Computed values

When Sc₃GeN (Pm3̄m, cubic) is calculated with r2SCAN+SOC, the ΔHf is -1.31 eV per atom.
When ZnGa₂Po₄ (Aem2, orthorhombic) is calculated with SOGGA (remark: doubtful: it includes the strain energy of another functional's geometry), the ΔHf is -0.09 eV per atom.
When N2S7 (P-1) is calculated with r2SCAN+D3(BJ), the ΔHf is 0.25 eV per atom.
We ran DFT (r2SCAN) on the manganese copper sulfide MnCuS₂ (R3̄m, rhombohedral) (remark: doubtful: it relaxed to a cell whose proportions differ from the given one's by over 8%) and found that its ΔHf is -0.61 eV per atom.
We ran SevenNet-l3i5 (machine-learned potential) on monoclinic Nb₆C₅ and found that its ΔHf is -0.58 eV per atom.
When intermetallic ZrTaCoNi₃ (Cc, monoclinic) is calculated with SevenNet-0 (machine-learned potential), the ΔHf is -0.30 eV per atom.
We ran SevenNet-l3i5 (machine-learned potential) on intermetallic NbWMo₂Rh₂ (Imm2, orthorhombic) and found that its ΔHf is -0.03 eV per atom.
We ran optPBE-vdW on the silver indium sulfide AgInS₂ (Ama2, orthorhombic) (remark: doubtful: it includes the strain energy of another functional's geometry) and found that its ΔHf is -0.47 eV per atom.
When Co2Pt4AuCu (P4mm) is calculated with PET-OMat-S (machine-learned potential), the ΔHf is -0.07 eV per atom.
We ran DFT (r2SCAN) on the rubidium sodium lead phosphide RbNaPb₂P₂ (P3m1, trigonal) and found that its ΔHf is -0.36 eV per atom.
When LaSb₂O₄Cl (P4/mmm, tetragonal) is calculated with DFT (r2SCAN), the ΔHf is -2.18 eV per atom.
When the tantalum vanadium cobalt germanide TaV₃Co₄Ge₄ (P1̄, triclinic) is calculated with DFT-PBEsol, the ΔHf is -0.41 eV per atom.
We ran DFT (LDA) on intermetallic PtAu₂Ag₄ (Cmmm, orthorhombic) (remark: doubtful: it includes the strain energy of another functional's geometry) and found that its ΔHf is 0.05 eV per atom.
We ran MACE-MPA-0 (machine-learned potential) on AlAg (Pmma) and found that its ΔHf is -0.02 eV per atom.
When the palladium mercury fluoride PdHgF₆ (R3̄, rhombohedral) is calculated with DFT-PBEsol, the ΔHf is -1.36 eV per atom.
When intermetallic Rh₂In₂Sn (P3̄m1, trigonal) is calculated with vdW-DF3-opt1, the ΔHf is -0.40 eV per atom.